At the PBE level, BSb in F-43m shows a crystal density of 5.981 g cm⁻³, a mean nearest-neighbour distance of 2.286 Å, a cell parameter a of 5.280 Å and a mean distance between the boron site and the 4 closest atoms of 2.286 Å.